First-principles data

## L21 Rh2CuSn, element: Sn
r²SCAN, harmonic results
square root of the one-axis MSD of tin atoms at 298 K calculated with the r²SCAN functional: 0.068 angstrom